Calculated properties

cubic Cu₃VS₄(110) covered by full-Heusler Co₂FeSi(110) by r2SCAN+rVV10 (remark: this method failed a lab check: work of separation) => work of separation 1.47 J/m²